{"formula": "Ag3AlGa2Se6", "sg": "C2", "xc": "DFT (PBEsol)", "volume [Å³ per atom]": 24}
{"formula": "ordered Cd0.5Zn0.5S", "sg": "Cm", "xc": "BEEF-vdW", "volume [Å³ per atom]": 23}